Computed values

compound	theory	remark	result
amorphous Al-Hf-Ti-O (cation ratio Al:Hf:Ti = 62:26:12)	r2SCAN with HSE06's shift	a learned potential made the glass	theoretical Tauc gap 4.51 eV; refractive index n at λ = 633 nm 1.898
amorphous (B₀.₅₅Al₀.₄₅)₂O₃	r2SCAN	a learned potential made the glass	dielectric constant κ (static) 5.60
amorphous Si-Sr-Zr-Al-O (cation ratio Si:Sr:Zr:Al = 46:27:20:7)	r2SCAN+rVV10	a learned potential made the glass	mass density ρm 3.626 g/cc; E 77.9 GPa; average cation coordination 5.18; average bond distance 2.103 Å; formation energy E_f -3.26 eV atom⁻¹
amorphous Ti-Ba-O (cation ratio Ti:Ba = 59:41)	r2SCAN+rVV10	a learned potential made the glass	mass density ρm 4.595 g/cc; E 63.8 GPa; average cation coordination 6.25; average bond distance 2.361 Å; formation energy E_f -3.37 eV atom⁻¹
amorphous Ga29Te63Se8	r2SCAN with HSE06's shift	a learned potential made the glass; this method failed a lab check: Tauc gap, between like materials	theoretical Tauc gap 0.798 eV
amorphous Ta-doped TiO₂ (15 cation % Ta)	r2SCAN with HSE06's shift	a learned potential made the glass	theoretical Tauc gap 3.99 eV; refractive index n at λ = 633 nm 2.417
amorphous Si₃₁.₂B₈.₃O₃₂.₁N₂₈.₅	r2SCAN	a learned potential made the glass	dielectric constant κ (static) 5.76
amorphous Si₃₁Mg₉.₂O₃₇.₁N₂₂.₇	r2SCAN with HSE06's shift	a learned potential made the glass	theoretical Tauc gap 5.13 eV; refractive index n at λ = 633 nm 1.739
amorphous Al29Ti27Zr25Hf19 oxide	r2SCAN with HSE06's shift	a learned potential made the glass	theoretical Tauc gap 4.39 eV; refractive index n at λ = 633 nm 2.108
amorphous germanium-silicon-tellurium-selenium (10 at.% Ge, 22 at.% Si, 24 at.% Te and 44 at.% Se)	r2SCAN with HSE06's shift	a learned potential made the glass	refractive index n at λ = 1550 nm 2.521
amorphous Ge43As26Te31	r2SCAN with HSE06's shift	a learned potential made the glass; this method failed a lab check: Tauc gap, between like materials	theoretical Tauc gap 0.393 eV
amorphous (Ge₀.₂₇Si₀.₂₃Te₀.₅)O₂	r2SCAN with HSE06's shift	a learned potential made the glass	theoretical Tauc gap 3.89 eV; refractive index n at λ = 633 nm 1.920